DFT-r2SCAN run on Ba2AuSn [P2_1/m] finished: wavelength of the dip in reflectivity = 410 nm, minimum reflectance of the dip = 26 %
r2SCAN+rVV10 run on Sn3AsSe6 [P2_1/m] finished: Se 4p electron count per atom (filled states) = 4.4, Se 4p-band center vs. E_F (occupied states) = -3.19 eV
DFT-r2SCAN run on Sr2MgAu3As4 [P-4m2] finished: ħω_p (intraband, unscreened) = 3.96 eV, lowest bare plasma energy over all polarisations = 1.57 eV, position of the lowest plasmon resonance = 12.96 eV, opaque-surface solar absorptance α_sol = 55 %, VLT (10 nm film) = 37 %, spectral extent of optical hyperbolicity = 0.71 eV
r2SCAN+U run on NaCoPaO4 [Imma] finished: formation enthalpy = -2.69 eV per atom
DFT-r2SCAN run on Lu3Ni6Si2 [Im-3m] finished: reflectance at a wavelength of 450 nm = 52 %, reflectance at a wavelength of 550 nm = 65 %, reflectance at a wavelength of 633 nm = 69 %, reflectance at a wavelength of 650 nm = 69 %
DFT-r2SCAN run on Mg2RhPd [P4/mmm] finished: formation enthalpy = -0.63 eV per atom
DFT-r2SCAN run on Pt4GaSi [P4/mmm] finished: mean imaginary part of the interband dielectric function from 800 to 2500 nm = 29
r2SCAN+rVV10 run on AgIn5Se8 [P-42m] finished: occupied Se 4p band center relative to the valence band maximum = -2.71 eV
DFT-r2SCAN run on ordered HfGe0.5Si0.5 [Amm2] (remark: metallic, and in good metals electrons carry most of the heat) finished: electronic contribution to the thermal conductivity at room temperature (Wiedemann–Franz law) = 40 W m-1 K-1, B/G = 1.73, longitudinal elastic wave velocity (v_l) = 4.94 km/s, transverse elastic wave velocity v_t = 2.82 km/s, average sound velocity = 3.13 km/s, Debye temperature = 360 K, minimum lattice thermal conductivity κ_min = 0.87 W m-1 K-1
DFT-r2SCAN run on NbPd9Zn2 [P4/mmm] finished: formation enthalpy = -0.40 eV per atom
r2SCAN+rVV10 run on K2ThBr2Cl4 [I4/mmm] finished: m* of holes parallel to the (001) plane = 4.7 m_e, m_h* (∥ c) = 1.1 m_e
r2SCAN+U run on RbInTiF6 [Cm] finished: Ti 3d electron count per atom (filled states) = 1.7, occupied Ti 3d band center relative to the valence band maximum = -5.09 eV, F 2p electron count per atom (filled states) = 5.6, occupied F 2p band center relative to the valence band maximum = -3.96 eV
r2SCAN+U run on BiCo2BP2O10 [P2_1/m] finished: Bi 6s electron count per atom (filled states) = 1.8, occupied Bi 6s band center relative to the valence band maximum = -8.55 eV, Bi 6p electron count per atom (filled states) = 1.3, occupied Bi 6p band center relative to the valence band maximum = -4.31 eV, Co 3d electron count per atom (filled states) = 7.2, occupied Co 3d band center relative to the valence band maximum = -2.34 eV
DFT-r2SCAN run on YZn2 [Imma] finished: first-neighbor distance r(Zn–Zn) = 2.55 angstrom, nearest-neighbour bond length d(Y–Zn) = 3.03 angstrom
r2SCAN+rVV10 run on K4AuBr3 [Cmmm] finished: shear modulus = 8.5 GPa, Young modulus = 21.8 GPa, Poisson's ratio ν = 0.29, crystallographic density D_x = 3.50 g/cm^3, bulk modulus (K) = 16.9 GPa, universal anisotropic index = 3.2
DFT-r2SCAN run on Sr2Ni2Zn [C2/c] finished: volume-normalised absorption cross-section of a small spherical particle in water over 400–700 nm = 24 μm²/μm³, volume-normalised absorption cross-section of a small spherical particle in water over 700–1350 nm = 6.5 μm²/μm³
r2SCAN+rVV10 run on CsPaAs2 [R-3m] finished: average volume of cesium atoms by Bader partitioning = 38.3 Å^3, average volume of protactinium atoms by Bader partitioning = 22.0 Å^3, average volume of arsenic atoms by Bader partitioning = 35.4 Å^3
DFT-r2SCAN run on LaCo2Al3 [Cmcm] finished: ⟨q_Bader⟩(La) = 1.26 e, ⟨q_Bader⟩(Co) = -2.27 e, ⟨q_Bader⟩(Al) = 1.09 e
DFT-HSE06 run on ordered Cs1.5Rb0.5TlBr3 [C2/m] finished: calculated minimum direct energy gap = 4.50 eV, calculated fundamental gap including spin–orbit effects = 4.25 eV, calculated direct band gap with SOC = 4.27 eV
GW (G0W0@r2SCAN) run on (NH4)2NaFeF6 [Fm-3m] finished: calculated minimum direct energy gap = 6.64 eV, calculated fundamental gap including spin–orbit effects = 6.63 eV, spectral weight of the quasiparticle peak at the VBM = 0.78, quasiparticle weight at the conduction band minimum = 0.73
DFT-r2SCAN run on Ba6Ag2O [P2_1/c] finished: principal EFG component V_zz at the Ag site = 4.67 ×10²¹ V/m², EFG asymmetry parameter η at the Ag site = 0.51, principal EFG component V_zz at the O site = -1.55 ×10²¹ V/m², EFG asymmetry parameter η at the O site = 0.63, abs(C_Q) for O = 0.957 MHz, maximum oxygen nuclear quadrupole resonance (NQR) frequency = 0.269 MHz
r2SCAN+rVV10 run on Ca2CeThP4 [P2/m] finished: m_e* along b = 6.8 m_e, conduction-band effective mass at 10° from [101] = 11 m_e, conduction-band effective mass at 9° from [10−1] = 23 m_e
r2SCAN+rVV10 run on Ra2NpS4 [Pbam] finished: volume per atom = 30.9 Å3/atom
DFT-r2SCAN run on MgSc2S3 [Pnma] finished: VLT (10 nm film) = 82 %, spectral extent of optical hyperbolicity = 0.00 eV, mean imaginary part of the interband dielectric function from 800 to 2500 nm = 13